Calculated properties

We ran hybrid DFT (HSE06) on F on N's site with added H near the interface of Al2O3 on GaN(0001) (in the GaN, 4.7 Å away from interface 1 with Al2O3, gallium face (0001)) (remark: one site in one model; not checked against measurements) and found that its passivation reaction energy relative to H2 molecules, with the Fermi level at GaN midgap (negative if exothermic) is 0.75 eV.